Simulation summary

r2SCAN+rVV10 predicts that a self-localized electron in Rb2Sb2Se3S (P1) has a self-trapping energy E_ST of 0.11 eV, a depth of the level below the bottom of the conduction band of 0.82 eV and a lattice distortion energy of 0.71 eV.